Calculated properties

r²SCAN gives CuAuF$_6$ (P2$_1$/c) a Cu-projected mean phonon frequency of 261 cm⁻¹, an Au-projected mean phonon frequency of 157 cm⁻¹ and a F-projected mean phonon frequency of 274 cm⁻¹.
r²SCAN gives K$_2$HfF$_6$ (potassium hafnium fluoride) (C2/c) a K-projected mean phonon frequency of 134 cm⁻¹, a Hf-projected mean phonon frequency of 170 cm⁻¹ and a F-projected mean phonon frequency of 299 cm⁻¹.
r²SCAN predicts that SmCuO$_2$ (R$\bar{3}$m) has a Sm-projected mean phonon frequency of 129 cm⁻¹, a Cu-projected mean phonon frequency of 160 cm⁻¹ and an O-projected mean phonon frequency of 425 cm⁻¹.
r²SCAN gives double perovskite LiLa$_2$OsO$_6$ a Li-projected mean phonon frequency of 336 cm⁻¹, a La-projected mean phonon frequency of 126 cm⁻¹, an Os-projected mean phonon frequency of 190 cm⁻¹ and an O-projected mean phonon frequency of 404 cm⁻¹.
r²SCAN predicts that KAl(CO3)(OH)2 (Cmcm) has a K-projected mean phonon frequency of 123 cm⁻¹, an Al-projected mean phonon frequency of 427 cm⁻¹, a H-projected mean phonon frequency of 1714 cm⁻¹, a C-projected mean phonon frequency of 1018 cm⁻¹ and an O-projected mean phonon frequency of 509 cm⁻¹.
r²SCAN predicts that ZnSi$_{64}$ (P$\bar{4}$3m) has an average phonon frequency of 328 cm⁻¹, a first-moment Debye temperature of 630 K, a widest phononic band gap of 0 cm⁻¹, a vibrational energy at 0 K of 61.0 meV/atom and a specific heat c$_v$ at 298 K of 0.694 J/g·K.
r²SCAN gives NiGaCr$_4$S$_8$ (F$\bar{4}$3m) a Ni-projected mean phonon frequency of 169 cm⁻¹, a Ga-projected mean phonon frequency of 180 cm⁻¹, a Cr-projected mean phonon frequency of 232 cm⁻¹ and a S-projected mean phonon frequency of 284 cm⁻¹.
r²SCAN predicts that Mg7Si2O8(OH)6 (P63) has a Mg-projected mean phonon frequency of 330 cm⁻¹, a H-projected mean phonon frequency of 1711 cm⁻¹, a Si-projected mean phonon frequency of 586 cm⁻¹ and an O-projected mean phonon frequency of 472 cm⁻¹.
r2SCAN+U predicts that Na$_3$CrCl$_6$ (P$\bar{3}$1c) has a Na-projected mean phonon frequency of 152 cm⁻¹, a Cr-projected mean phonon frequency of 243 cm⁻¹ and a Cl-projected mean phonon frequency of 166 cm⁻¹.
r2SCAN+U gives Zn$_2$WO$_4$ (C2/c) a Zn-projected mean phonon frequency of 139 cm⁻¹, a W-projected mean phonon frequency of 198 cm⁻¹ and an O-projected mean phonon frequency of 456 cm⁻¹.
r²SCAN gives Y$_3$CuSiSe$_7$ (P6$_3$) an Y-projected mean phonon frequency of 125 cm⁻¹, a Cu-projected mean phonon frequency of 138 cm⁻¹, a Si-projected mean phonon frequency of 370 cm⁻¹ and a Se-projected mean phonon frequency of 148 cm⁻¹.
r²SCAN predicts that Cs$_2$Al$_2$As$_2$O$_7$ (Imm2) has a Cs-projected mean phonon frequency of 57 cm⁻¹, an Al-projected mean phonon frequency of 479 cm⁻¹, an As-projected mean phonon frequency of 237 cm⁻¹ and an O-projected mean phonon frequency of 448 cm⁻¹.
r²SCAN predicts that VRhAs (Pnma) has an average phonon frequency of 192 cm⁻¹, a first-moment Debye temperature of 368 K, a widest phononic band gap of 0 cm⁻¹, a vibrational energy at 0 K of 35.7 meV/atom and a specific heat c$_v$ at 298 K of 0.303 J/g·K.
r2SCAN+U gives Mn3Cr2Si3O12 (Ia-3d) a Mn-projected mean phonon frequency of 163 cm⁻¹, a Cr-projected mean phonon frequency of 336 cm⁻¹, a Si-projected mean phonon frequency of 576 cm⁻¹ and an O-projected mean phonon frequency of 497 cm⁻¹.
r²SCAN predicts that Tl$_2$SnF$_6$ (P$\bar{3}$m1) has a Tl-projected mean phonon frequency of 42 cm⁻¹, a Sn-projected mean phonon frequency of 211 cm⁻¹ and a F-projected mean phonon frequency of 261 cm⁻¹.
r2SCAN+U predicts that Ca5CoO6 (C2/m) has a Ca-projected mean phonon frequency of 248 cm⁻¹, a Co-projected mean phonon frequency of 143 cm⁻¹ and an O-projected mean phonon frequency of 352 cm⁻¹.
r2SCAN+U predicts that NaCoPO$_4$ (sodium cobalt(II) phosphate) (P2$_1$/c) has a Na-projected mean phonon frequency of 193 cm⁻¹, a Co-projected mean phonon frequency of 210 cm⁻¹, a P-projected mean phonon frequency of 640 cm⁻¹ and an O-projected mean phonon frequency of 503 cm⁻¹.
r²SCAN gives Zr4Al3 (P6/mmm) a Zr-projected mean phonon frequency of 155 cm⁻¹ and an Al-projected mean phonon frequency of 264 cm⁻¹.
r2SCAN+U predicts that Ba$_2$BiFeO$_6$ (Fm$\bar{3}$m) has a Ba-projected mean phonon frequency of 106 cm⁻¹, a Bi-projected mean phonon frequency of 164 cm⁻¹, a Fe-projected mean phonon frequency of 229 cm⁻¹ and an O-projected mean phonon frequency of 335 cm⁻¹.
r²SCAN predicts that rhabdophane-type samarium(III) phosphate (P6$_4$22) has a Sm-projected mean phonon frequency of 137 cm⁻¹, a P-projected mean phonon frequency of 654 cm⁻¹ and an O-projected mean phonon frequency of 505 cm⁻¹.
r²SCAN predicts that Ti3B2 (P4/mbm) has a Ti-projected mean phonon frequency of 244 cm⁻¹ and a B-projected mean phonon frequency of 499 cm⁻¹.
r²SCAN gives Mg3Sn (P63/mmc) a Mg-projected mean phonon frequency of 180 cm⁻¹ and a Sn-projected mean phonon frequency of 84 cm⁻¹.
r2SCAN+U predicts that CaCoSi4O10 (Ccce) has a Ca-projected mean phonon frequency of 203 cm⁻¹, a Co-projected mean phonon frequency of 211 cm⁻¹, a Si-projected mean phonon frequency of 603 cm⁻¹ and an O-projected mean phonon frequency of 510 cm⁻¹.
r²SCAN predicts that TaMnIrAl (F$\bar{4}$3m) has a Ta-projected mean phonon frequency of 158 cm⁻¹, a Mn-projected mean phonon frequency of 249 cm⁻¹, an Ir-projected mean phonon frequency of 151 cm⁻¹ and an Al-projected mean phonon frequency of 316 cm⁻¹.
r²SCAN predicts that RbEu3F10 (Fm-3m) has a Rb-projected mean phonon frequency of 77 cm⁻¹, a Eu-projected mean phonon frequency of 148 cm⁻¹ and a F-projected mean phonon frequency of 260 cm⁻¹.
r²SCAN gives Ho3ScO6 (R-3) a Ho-projected mean phonon frequency of 149 cm⁻¹, a Sc-projected mean phonon frequency of 295 cm⁻¹ and an O-projected mean phonon frequency of 420 cm⁻¹.
r2SCAN+rVV10 predicts that Cs$_3$Y$_2$Br$_9$ (R$\bar{3}$c) has a Cs-projected mean phonon frequency of 45 cm⁻¹, an Y-projected mean phonon frequency of 155 cm⁻¹ and a Br-projected mean phonon frequency of 92 cm⁻¹.
r²SCAN gives CaZnZr2N4 (Cmcm) a Ca-projected mean phonon frequency of 179 cm⁻¹, a Zn-projected mean phonon frequency of 221 cm⁻¹, a Zr-projected mean phonon frequency of 196 cm⁻¹ and a N-projected mean phonon frequency of 467 cm⁻¹.
r2SCAN+rVV10 predicts that AlC$_4$N$_2$H$_4$Br$_3$ (C2/c) has an Al-projected mean phonon frequency of 337 cm⁻¹, a C-projected mean phonon frequency of 862 cm⁻¹, a N-projected mean phonon frequency of 750 cm⁻¹, a H-projected mean phonon frequency of 1685 cm⁻¹ and a Br-projected mean phonon frequency of 104 cm⁻¹.
r²SCAN gives forsterite (dimagnesium silicate) (Pnma) a Mg-projected mean phonon frequency of 325 cm⁻¹, a Si-projected mean phonon frequency of 596 cm⁻¹ and an O-projected mean phonon frequency of 508 cm⁻¹.
r2SCAN+rVV10 gives K4ZnP2 (R-3m) a K-projected mean phonon frequency of 103 cm⁻¹, a Zn-projected mean phonon frequency of 145 cm⁻¹ and a P-projected mean phonon frequency of 198 cm⁻¹.
r²SCAN predicts that ErRhSn (P$\bar{6}$2m) has an Er-projected mean phonon frequency of 97 cm⁻¹, a Rh-projected mean phonon frequency of 122 cm⁻¹ and a Sn-projected mean phonon frequency of 132 cm⁻¹.